Within r2SCAN+rVV10 with HSE06 band edges, Cd on Se's site in MgCdSe2 (R3m) (site 3a at 0 0 0.88) is found to have a (+2/+1) level relative to the valence band maximum of 1.42 eV, a (+2/+1) level's depth below the conduction band minimum of 0.89 eV, a (+1/0) level relative to the valence band maximum of 1.49 eV and a (+1/0) level's depth below the conduction band minimum of 0.82 eV. Within r2SCAN+rVV10 with HSE06 band edges, the point defect Tb(W) in tungsten(VI) oxytetrabromide (I4, No. 79) (atomic chemical potentials pinned by the products of host decomposition) (remark: further charges may be stable) is found to have a formation energy E_f of the defect with charge 0 for a Fermi level at the top of the valence band of 5.00 eV, a formation energy E_f of the defect with charge -1 for a Fermi level at the top of the valence band of 5.22 eV, a formation energy E_f of the defect with charge -2 for a Fermi level at the top of the valence band of 6.66 eV and a formation energy E_f of the defect with charge -3 for a Fermi level at the top of the valence band of 8.41 eV. The point defect Vac(As)[0] in ZnAlAsSe (R3m, No. 160) (As-rich) was studied in r²SCAN (remark: ends as Zn on As's site beside a vacancy of Zn), where its unrelaxed defect formation energy equals 5.09 eV and its net moment change equals 1 μB. Within r²SCAN, a random mixed crystal of Sn1−xCx (x = 0.067) (Fd-3m, No. 227) is found to have an average Sn–Sn nearest-neighbor distance of 2.84 Å, a mean nearest-neighbor Sn–C bond distance of 2.26 Å and an average C–C nearest-neighbor distance of 3.87 Å. A (1 0 3)-oriented surface of strontium rhodium germanide (SrRh2Ge2) (I4/mmm, No. 139) (Rh-terminated, with Ge beneath) was studied in r²SCAN, where its outward relaxation of surface Rh atoms relative to the slab center equals -0.34 Å. Within r2SCAN+rVV10, the point defect Vac(Sb)[0] in lanthanum zinc antimonide (La6ZnSb2) (P-62m, No. 189) (Sb-rich) is found to have an unrelaxed defect formation energy of 4.36 eV and a net moment change of -0.6 μB. Within HSE, a nearest-neighbor Be(Si)–O(i) pair in 4H-carborundum (P6_3mc, No. 186) (remark: Be_Si–O_i can rearrange into a lower defect; at or just beyond a band edge in HSE06) is found to have a (+1/0) level relative to the valence band maximum of -0.08 eV and a (+1/0) level's depth below the conduction band minimum of 3.22 eV. Within r2SCAN+rVV10, a (0001)-oriented surface of bismuth telluride (Bi10Te3) (R-3m, No. 166) (Te-terminated, with Bi beneath) is found to have an E_vac − E_F of 4.53 eV. Within HSE, a random mixed crystal of (GdxLa1−x)2Sn2O7 (x = 0.125) (Fd-3m, No. 227) is found to have a calculated bandgap energy of 4.42 eV. Within r2SCAN with HSE06 band edges, the point defect P(S) in Au3SbS3 (R3c, No. 161) is found to have a (+1/0) level relative to the valence band maximum of 0.44 eV, a (+1/0) level's depth below the conduction band minimum of 1.57 eV, a (0/-1) level relative to the valence band maximum of 1.02 eV and a (0/-1) level's depth below the conduction band minimum of 0.99 eV. A (0 0 1)-oriented surface of strontium copper oxide (Sr3Cu2O5) (Immm, No. 71) (O-terminated, with Sr beneath) was studied in r²SCAN, where its specific surface energy equals 0.67 J/m2. A (1 1 0)-oriented surface of zinc beryllium telluride (Zn3BeTe4) (I-42m, No. 121) (ZnBeTe2-terminated, with Te beneath, from the bulk band edges) was studied in HSE, where its ionization potential (IP) equals 5.68 eV.